[PBEsol] KRb3Pd2O4 (space group Cm): volume = 17.1 Å³ per atom